First-principles data

Within r2SCAN+rVV10, the etch step Cl2(g) → Cl (on a further Si) + Cl (on the site's own Si and its neighbour H), with the surface's Si-H (the named bond) parted (the first reaction of Cl2 near the Si-H end group's bond of (*Si)(*SiH)2SiH) on Si(110), with one H on each top Si atom (1.25 nm² cell) is found to have a scissile Cl–Cl bond length in the transition-state geometry of 2.51 angstrom.